[PBE] Sc2Cu2Be15 (R-3m): calculated density = 3.12 g/cc, decomposition energy (negative if stable) = 6 meV per atom, E_coh per atom = 3.92 eV per atom, D(E_F) = 0.38 per eV per atom
[r2SCAN] TaGdSr₂O₆ (P2₁/c): calculated density = 7.06 g/cc, decomposition energy (negative if stable) = -31 meV per atom, E_coh per atom = 6.68 eV per atom